Compound & System & Method & Remark & Result \\
\hline
atomic B on the Ru/Si-terminated CsCl-type RuSi(110) surface & 1.4 B atoms/nm², most stable site & RPBE on rescaled rev-vdW-DF2 geometries & the same calculation in rev-vdW-DF2 missed its lab check on pure metals & reaction energy ΔE of BH₃(g) → B(ads) + 3/2 H₂(g) (ΔE < 0 exothermic) 0.14 eV \\
single xenon atom on a pristine suspended graphene membrane & - & rev-vdW-DF2 on r2SCAN+rVV10 geometries & r2SCAN+rVV10 missed its lab check on the few such cases measured & E_ads (physisorption, negative = bound) -0.152 eV \\
AlMe2Cl adsorbed on bare WC(0001), ending in W & adsorbed without dissociation, 1.14/nm² & vdW-DF2 & the same calculation in r2SCAN+rVV10 missed its lab check; at best metastable, as a reacted form is lower in r2SCAN+rVV10 & adsorption energy relative to half a free dimethylaluminium chloride molecule, [AlMe2Cl]2 -0.67 eV \\
AlMe2Cl adsorbed on bare anatase TiO2(001) & adsorbed without dissociation, 0.78/nm² & HSE06-D3//r2SCAN+rVV10 & not checked against measurements; the real surface's reconstruction is left out; at best metastable, as a reacted form is lower in r2SCAN+rVV10 & adsorption energy relative to half a free dimethylaluminium chloride molecule, [AlMe2Cl]2 -2.64 eV \\
atomic fluorine adsorbed on the silicon-terminated (111) surface of CoSi₂ & F coverage 2.0 atoms/nm², lowest-energy site & BEEF-vdW on rescaled rev-vdW-DF2 geometries & the same calculation in rev-vdW-DF2 missed its lab check on pure metals; the thin clean slab is slightly more stable with its upper planes slid & adsorption energy (F taken from gaseous HF minus ½ H2, negative if exothermic) -1.18 eV \\
AlMe2Cl adsorbed on bare TiN(111), ending in Ti & adsorbed without dissociation, 1.08/nm² & vdW-DF2 & the same calculation in r2SCAN+rVV10 missed its lab check; the program warned about an electronic state; may include a change of the slab's magnetic state; at best metastable, as a reacted form is lower in r2SCAN+rVV10 & adsorption energy relative to half a free dimethylaluminium chloride molecule, [AlMe2Cl]2 -0.80 eV \\
AlMe3 adsorbed on amorphous HfO2 with 6.7 OH per nm² & adsorbed without dissociation, 0.84/nm² & ωB97M-V//r2SCAN+rVV10 & not checked against measurements; one small patch, and a learned potential made the glass; a bond of the surface opens & adsorption energy relative to half a TMA dimer in the gas phase -1.17 eV \\
chlorine atom adsorbed on the Ni/Si termination of NiSi(010) & axes b < a < c, 1.7 Cl atoms/nm², most stable site & BEEF-vdW on rescaled rev-vdW-DF2 geometries & the same calculation in rev-vdW-DF2 missed its lab check on pure metals & adsorption energy (Cl taken from gaseous HCl minus ½ H2, negative if exothermic) -1.25 eV \\
AlMe3 adsorbed on amorphous SiO2 with 2.1 OSiMe3 and 2.1 OH per nm² & adsorbed without dissociation, 0.69/nm² & r2SCAN+rVV10 & not checked against measurements; distant slab atoms move, so it may depend on the cell's size; one small patch, and a learned potential made the glass; the surface is metastable, as it has a lower form & adsorption energy relative to half a TMA dimer in the gas phase -0.57 eV \\
AlMe2Cl adsorbed on Ru(0001), with a quarter layer of O in hcp hollows (2×2) & coverage 0.99 per nm², intact & r2SCAN+rVV10 & not checked against measurements & adsorption energy relative to half a free dimethylaluminium chloride molecule, [AlMe2Cl]2 -1.62 eV \\
clean AlN(0001̄)-(2×2) surface with Al adatoms & reaction GaCl(g) → GaCl* (adsorption of a growth species), 1.00 nm² slab cell & r2SCAN+rVV10 & not checked against measurements; a bond of the slab itself opens & adsorbate binding energy Eb (negative if bound) -1.55 eV \\
AlMe2Cl adsorbed on GaAs(110), with one OH on each top Ga and one H on each top As & coverage 0.74 per nm², intact & RPBE-D3//r2SCAN+rVV10 & not checked against measurements; the surface is metastable, as it has a lower form; at best metastable, as a reacted form is lower in r2SCAN+rVV10 & adsorption energy relative to half a free dimethylaluminium chloride molecule, [AlMe2Cl]2 -1.09 eV \\
AlCl3 adsorbed on hydroxylated monoclinic ZrO2(-111), with 2.3 terminal OH, 2.3 bridging OH and 2.3 H2O per nm² & coverage 0.75 per nm², intact & ωB97M-V//r2SCAN+rVV10 & not checked against measurements; distant slab atoms move, so it may depend on the cell's size; a bond of the surface opens & energy of adsorption from half an isolated Al₂Cl₆ molecule -2.83 eV \\
O(ads) on the Cu (111) facet & O coverage 2.0 atoms/nm², lowest-energy site & BEEF-vdW on rescaled rev-vdW-DF2 geometries & the same calculation in rev-vdW-DF2 missed its lab check on pure metals & adsorption energy Ead of oxygen with μ_O = E(H₂O) − E(H₂) (gas-phase molecules, Ead < 0 exothermic) 0.79 eV \\
clean Si(111)-2×2 with adatoms & reaction P2(g) → P2* (adsorption of a growth species), 1.54 nm² cell & rev-vdW-DF2//r2SCAN+rVV10 & not checked against measurements; a bond of the slab itself opens; includes a rearrangement of the surface & adsorbate binding energy Eb (negative if bound) -2.86 eV \\
C(ads) on the Pd (111) facet & C coverage 1.7 atoms/nm², lowest-energy site & r2SCAN+rVV10 on rescaled rev-vdW-DF2 geometries & the same calculation in rev-vdW-DF2 missed its lab check on pure metals & adsorption energy of carbon with respect to gaseous CH₄ less 2 H₂ (negative values are exothermic) 1.93 eV \\